DFT results

We ran PET-MAD-S 1.6 (machine-learned potential) on Cu1 Ge2 Mg3 Y3 (#189) and found that its lowest optical phonon at the zone centre (negative if imaginary) is 123.6 cm⁻¹.